Simulation summary

According to DFT (r2SCAN), Cd dissolved in Ag at 600 K has a free energy of solute segregation to grain boundaries of -0.092 eV, a segregation energy at the most favourable site of -0.148 eV and a misfit volume ΔV of 2.56 Å³.